SiI* on Mo(110); rev-vdW-DF2; minimum adsorbate–surface Si–Mo distance: 2.46 Å; d(Si–I) in the adsorbate: 2.47 Å